Si [Fd-3m], Al on Si's site at the Lomer edge dislocation, Burgers vector 1/2⟨110⟩, line along ⟨110⟩, glide plane (001), core structure: 5/7 ring, one defect per 15.4 Å of line; r²SCAN (remark: this method missed its lab check; the crystal between the cell's cores is strongly sheared); segregation energy to the dislocation with EF at VBM + 0.21 eV, sign chosen so that positive means attraction: 0.99 eV; segregation energy to the dislocation with EF at VBM + 0.54 eV, sign chosen so that positive means attraction: 0.99 eV
SiC [P6₃mc, no. 186], B_Si at a 90° Si-core Shockley partial on the (0001) basal plane, 4H polytype, Burgers vector 1/3⟨1-100⟩, line along ⟨11-20⟩, glide plane (0001), core structure: glide set, with the double-period reconstruction, one defect per 12.3 Å of line; HSE06 on r2SCAN geometries (remark: the same calculation in r2SCAN missed its lab check in Si); segregation energy to the dislocation with EF at VBM + 0.6 eV, sign chosen so that positive means attraction: 2.93 eV; segregation energy to the dislocation with EF at VBM + 2.91 eV, sign chosen so that positive means attraction: 0.60 eV
GaAs [F-43m], interstitial Ni at the As core of the 90° Shockley partial, Burgers vector 1/6⟨112⟩, line along ⟨110⟩, glide plane (111), core structure: glide set, with the double-period reconstruction, one defect per 16.0 Å of line; HSE06 on r2SCAN geometries (remark: the same calculation in r2SCAN missed its lab check in Si); binding energy to the dislocation in charge state 0 (positive = attractive): 0.75 eV